Calculated properties

bare (111)-oriented silver surface, surface Ag atom (bonded to 9 Ag, and to Cl of the adsorbate; level with the adsorbate-free surface's top heavy atom; one of 3 alike) beside the adsorbed product of the step TiCl4 → TiCl3* + Cl*, adsorption density 0.87 nm⁻² by PBEsol ΔSCF on r2SCAN+rVV10 geometries (remark: its lab check passed, but had no case like this; the product may have lower forms) => Ag 3d5/2 core-level binding energy relative to EF (calibrated against one experimental peak) 368.10 eV, Ag 3d5/2 relative binding energy (substrate line set to zero) -0.22 eV
Co(0001) with no preadsorbed species, band of the bend of CH bonded to two C and two Co (the lower in wavenumber of 2 such; one mode per cell) at the reacting site after the step aniline → NHPh* + H* (aniline dissociates at a bond to H), computational cell 0.8 nm² in area by r2SCAN+rVV10 (remark: such values missed their lab check in r2SCAN+rVV10; the product may have lower forms) => vibrational frequency in the harmonic approximation 861 cm-1
TiAl3 (space group I4/mmm), Cr on Ti's site by PBEsol on r2SCAN geometries => Cr magnetic moment 0 Bohr magnetons
ZrO2/SiO2 on Si(001), Si atom (bonded to 1 O at 1.59 Å and 2 Si at 2.28 to 2.30 Å; 0.0 Å from the defect's centre; 1.0 Å into the Si from the Si/SiO2 interface at the channel's lower face) at a Si dangling bond (backed by two Si and one O) (charge +1; 1.0 Å into the Si from the Si/SiO2 interface at the channel's lower face) in a stack by hybrid DFT (HSE06) (remark: one small model of the interface) => q_IAO(Si) in the ground state 0.85 e
AlN(10-10) surface with each top-layer Al capped by one OH and each top-layer N by one H, band of the antisymmetric C-H stretch of CH3 bonded to N (the higher in wavenumber of 2 such; 5 modes per cell) at the reacting site after the step O-H* + Hf(NMe2)4 → O-Hf(NMe2)3* + HNMe2, computational cell 0.9 nm² in area by DFT (PBEsol) (remark: not checked against measurements; the product may have lower forms; rough, from few k-points) => total in-plane IR intensity per cell (both components added) 110 km/mol
gaseous CHF2CF2CH2F, name: 1,1,2,2,3-pentafluoropropane by binary-encounter-Bethe (BEB) theory on G0W0 levels//ωB97X-D3(BJ) (remark: this method missed its lab check) => total electron-impact ionization cross section at the peak 11.5 Å²
the gas-phase reaction CHCCHCCO → CHCCHC + CO by optB88-vdW//PBE0-D3(BJ) (remark: not checked against measurements; a species has a lower, rearranged form) => ΔH_rxn at 298 K 414.3 kJ/mol
HfZrO4 (space group P-1), Pd on Hf's site, an ordered alloy by DFT (r2SCAN) (remark: the spin is unsure) => N_unpaired (q = 0) 0.0, N_unpaired (q = -1) 1, N_unpaired (q = -2) 0.0, N_unpaired (q = -3) 1, N_unpaired (q = -4) 0.0, local magnetic moment on the Pd atom in charge state -1, within its PAW sphere 0.64 Bohr magnetons
Al₀.₆₇Sc₀.₃₃N, layered hexagonal, buckling suppressed by constraint, Y dopant on 16.7% of cation sites, on a wurtzite-phase (0001) template at +1% epitaxial strain, single quasirandom Al₂₄Sc₁₆Y₈N₄₈ supercell by DFT (r2SCAN) (remark: not checked against measurements) => ΔE relative to the wurtzite film 143.7 meV per formula unit
anatase titania (space group I4₁/amd), pair made of N substituting for O and Mg substituting for Ti (N_O–Mg_Ti), charge 0, C1 symmetry, local vibrational mode: the only one, mainly a stretch of O-N by RPBE at r2SCAN's lattice (remark: its lab check passed, but had no case like this) => vibrational frequency in the harmonic approximation 1024 cm-1
polar orthorhombic hafnium dioxide (space group Pca2₁), pair made of an O vacancy and Al substituting for Hf (V_O–Al_Hf), charge +2, spin 1/2, on the O site with 4 Hf at a mean 2.18 Å, about C1 symmetry, nucleus: Al with 6 O at 1.92 to 1.96 Å, part of the defect, 1.93 Å from the atom with the most spin by r2SCAN on HSE06 geometries (remark: the electron may be partly the host's own; the isotropic part lacks core polarization) => isotropic component of the aluminum-27 hyperfine interaction -24.8 MHz, ²⁷Al dipolar hyperfine coupling b (A∥ = a_iso + 2b) 0.76 MHz
Al3Ir (space group P63/mmc), free-standing 0.46 nm diameter [10-10] nanowire, 8 atoms per repeat, as Al6Ir2 by DFT (r2SCAN) (remark: this method missed its lab check on elements' work functions; partly reconstructed from the ideal cut; magnetic here, unlike the bulk, perhaps spuriously) => work function 3.70 eV
amorphous mixed oxide of indium, gallium and zinc in the atomic proportions 1:3:6, O atom (bonded to 1 In and 3 Zn; 3.27 Å from the defect) at an O vacancy with one H 4.0 Å away (charge -1; as H on metal; the missing O was bonded to 2 Ga and 2 Zn; the metals nearest to the vacant site are Ga at 1.3 Å, Zn at 1.8 Å, Zn at 2.0 Å, Zn at 3.1 Å and Ga at 3.6 Å) by HSE06 on r2SCAN geometries (remark: such values missed their lab check; a learned potential made the glass; metals trap two of the electrons, and in HSE06 such forms are almost never as stable as charge +1; includes a lasting rearrangement of the glass) => ¹⁷O quadrupole coupling C_Q (eQV_zz/h) -2.16 MHz
wurtzite gallium(III) nitride, pair made of interstitial F and Be substituting for Ga (Fᵢ–Be_Ga), charge -1, Cs symmetry, local vibrational mode: the 6th highest of 7, in a phonon gap by DFT (r2SCAN) (remark: its lab check passed, but had no case like this) => vibrational frequency in the harmonic approximation 483 cm-1
zinc-blende InAs (space group F-43m), W on In's site, charge +1, 2 unpaired electrons, no free-carrier scattering, 1e20 defects/cm³ by r2SCAN + T-matrix and Boltzmann transport (remark: this method missed its lab check on dopants that give free carriers; the defect's scattering is probably a little low; leaves out scattering by the defect's spin or reorientation; the host's gap nearly or wholly closes in this functional) => LTC at 300 K with the defect modelled solely by changes in interatomic force constants 18.5 W m⁻¹ K⁻¹
aqueous-phase hydrolysis of the Si-O linkage by water in the Si(OSiH₃)(OH)₂-OSiH₃ cluster representing SiO₂, 6 additional explicit water molecules, pure water, associative mechanism by r2SCAN-D4/SMD//B3LYP-D4 (remark: this method missed its lab check) => largest free energy barrier at 25 °C measured from the reactants or any preceding minimum 66.5 kJ/mol, log10 of the reaction rate per bond in 1/s from the Eyring equation for pure water at 25 °C 1.1
cubic Y2O3 (space group Ia-3), Al on Y's site next to N on O's site, charge 0, C1 symmetry, local vibrational mode: the 2nd highest of 2, mainly a stretch of O-Al by PBEsol at r2SCAN's lattice (remark: its lab check passed, but had no case like this; may lie within the host's longitudinal optical band) => vibrational frequency in the harmonic approximation 606 cm-1
OH-terminated α-cristobalite SiO₂(101) with 4.9 single Si-OH groups per nm², band of the bend of OH bonded to Hf and Si (one mode per cell) at the reacting site before the step O-HfI3* + H2S → O-HfI2(SH)* + HI (earlier: HfI4 binds at O-H and loses I as HI), computational cell 1.6 nm² in area by DFT (PBEsol) (remark: not checked against measurements; rough, from few k-points) => total in-plane IR intensity per cell (both components added) 88 km/mol
Ge(111), with one H on each top Ge atom, etch step (*Ge)GeF3 + HF(g) + H2O(g) → *GeH + GeF4(g) + H2O(g) (HF breaking the last Ge-Ge back bond, with H2O as the proton's relay; once the site has reacted with 2 HF), 1.25 nm² cell by HSE06-D3(BJ)//r2SCAN+rVV10 (remark: not checked against measurements; may include the relief of strain in an etched pit; other bonds change too) => reaction energy before product desorption (relative to isolated reactants) 0.52 eV
CO2 adsorbed on Ir(111) precovered with 3.9 CO per nm², 1.03 nm² cell by rev-vdW-DF2 (remark: this method missed its lab check on clean surfaces) => surface binding energy of the adsorbate, Eb (negative if bound) -0.18 eV, ΔΔE_ads vs. clean surface (positive = weaker binding) -0.01 eV
Cu(acac)2 + CH₃ → Cu(CH₃C(O)CHC(CH₂)O)(acac) + CH₄ in the gas phase, acac: acetylacetonate by ωB97X-D3(BJ) => ΔSr(T = 298 K, P = 1 bar) -3.3 J/(mol K)
ZnSe (F-43m) with Na replacing 1.56% of the Zn atoms (3.4×10²⁰ cm⁻³), neutral dopants in a periodic supercell, undoped r2SCAN lattice parameters, without SOC by LAK on r2SCAN geometries (remark: the same calculation in HSE06 missed its lab check) => computed band gap change of the undoped host at the same hole concentration in a jellium background 0.006 eV, upward shift of the absorption onset energy (pristine host, same hole density, uniform neutralising background) 0.185 eV, Drude effective mass of the pure host with as many valence-band holes on a homogeneous negative background 0.704 m0, ħω_p (unscreened, undoped host with jellium background, equal hole density) 0.820 eV
the gas-phase protolysis TaCl2F3 + HCl → TaCl3F2 + HF by transition-state theory with Eckart tunneling on ωB97M-V//ωB97X-D3(BJ) (remark: this method missed its lab check on rates) => base-10 logarithm of the high-pressure-limit probability of reaction per collision at 100 °C -7.7, base-10 logarithm of the high-pressure-limit probability of reaction per collision at 200 °C -7.0, base-10 logarithm of the high-pressure-limit probability of reaction per collision at 300 °C -6.5, base-10 logarithm of the high-pressure-limit probability of reaction per collision at 400 °C -6.1
reaction Ni(CH2CHCH2)* → Ni* + CH2CHCH2* on Si-terminated NiSi2(111) precovered with 15.6 Ni per nm², slab area 1.15 × 10⁻¹⁴ cm² per cell by rev-vdW-DF2 (remark: this method missed its lab check on clean surfaces' barriers; the saddle has no imaginary mode on a rigid slab; DFT didn't follow the whole path) => forward activation barrier from the adsorbed reactant 1.14 eV, reverse activation barrier from the separately adsorbed products 0.55 eV
interstitial H near the GeO₂/Ge(111) interface, 5.8 Å deep in the amorphous GeO₂ measured from interface #1, number of O bonds 1 for charge +1 e and 1 for charge -1 e by hybrid DFT (HSE06) (remark: one site in one model; its depth differs with its charge) => total spin magnetic moment (q = +1) 0.00 Bohr magnetons, shortest interatomic distance from the H atom to a bonded neighbour, O, charge state +1 1.017 Å, partial charge of the hydrogen atom from intrinsic atomic orbitals, charge state +1 0.40 e
amorphous mixed oxide of indium, gallium and zinc in the atomic proportions 2:1:2, O atom (bonded to 2 In, 1 Ga and 1 Zn at 2.02 to 2.16 Å), melt-quench model no. 6, without defects by DFT (r2SCAN) (remark: such values missed their lab check; a learned potential made the glass; the sign means little, as η is near 1) => ¹⁷O quadrupole coupling C_Q (eQV_zz/h) 2.19 MHz, asymmetry ηQ of the quadrupole coupling tensor 0.93
heavily mercury-doped GaAs (F-43m, 1.4×10²¹ dopant atoms/cm³ on 6.25% of the gallium sites), neutral dopants in a periodic supercell, undoped r2SCAN lattice parameters, without SOC by DFT (r2SCAN) (remark: not checked against measurements) => number of free holes contributed by each dopant atom 1
reaction of NH₂OH, via its O atom, with the Ga₂O₃ cluster model Ga(OH)₂(H₂O)-OGa(OH)₂(H₂O) that breaks the Ga–O bond in aqueous solution, 3 additional explicit waters, etchant concentration 1 mol/L, via initial coordination of the entering group to the metal by PBE0-D3(BJ)/SMD//B3LYP-D4 (remark: this method missed its lab check; includes the metal's uptake of water; the metal may hold too few waters; forms with a further bridge, which can be much lower, were left out) => relative Gibbs energy of TS1 (Ga-O bond forming and H transfer, 25 °C, separated reactants taken as zero) 6.1 kJ/mol, ΔG of the intermediate vs. separated reactants (bond intact, new ligand other than H2O on the metal, 25 °C) -19.1 kJ/mol, ΔG_TS2 relative to the free reactants (Ga-O breaking, T = 25 °C) 9.1 kJ/mol
cubic diamond (carbon), Al-vacancy complex (V_C–Al_C), spin state with total moment 0 μB for defect charge +1 and 1 μB for defect charge 0 by HISS (remark: such values missed their lab check) => luminescence band width at 0 K for capture of an electron by the defect with charge +1 0.30 eV, PL FWHM (0 K, hole capture, initial charge 0) 0.31 eV
zinc-blende indium(III) phosphide (space group F-43m), Fe substituting for In (Fe_In), charge -1, spin 2, about D2d symmetry, nucleus: In with 4 P at 2.54 to 2.57 Å, 4.13 Å from the atom with the most spin, mean of 8 alike by PBEsol on HSE06 geometries (remark: a mean over unlike nuclei or directions; another electronic state than HSE06's) => N↑ − N↓ in the atom's Voronoi cell 0.015 electrons
amorphous mixed oxide of indium, gallium and zinc in the atomic proportions 3:2:1, Ga atom (with a share of the trapped electrons; neighbours O at 1.86, 1.87 and 1.89 Å; nearest metal In at 2.53 Å; 1.68 Å from the defect) at an O vacancy holding one H (charge -1; as H on metal; the missing O was bonded to 2 In and 1 Ga; nearest metals Ga at 1.7 Å, In at 1.8 Å, In at 2.2 Å, Ga at 3.1 Å and Ga at 3.4 Å) by HSE06 on r2SCAN geometries (remark: such values missed their lab check; a learned potential made the glass; it may ionize in a larger cell; metals trap two of the electrons, and in HSE06 such forms are almost never as stable as charge +1) => ⁷¹Ga C_Q -12.1 MHz, asymmetry ηQ of the quadrupole coupling tensor 0.21
Ti at the Σ5 (210)[001] symmetric tilt grain boundary in bcc W, substituted for W, areal solute concentration 1.11 atoms/nm² by LAK + Landauer transport (remark: the same calculation in r2SCAN missed its lab check on pure metals' clean boundaries; may not be converged) => added area-specific resistance vs. the undoped boundary 0.12 fΩ m², specific resistance 1.71 fΩ m², average probability of electron reflection 56.0 %, Landauer conductance per unit cross-sectional area 0.3282 ×10¹⁵ S/m²